With hybrid DFT (HSE06), we obtain for Ni1 O3 Pt1 (#148) a calculated lowest direct bandgap of 3.657 eV and a largest on-site spin moment of 1.706 Bohr magnetons.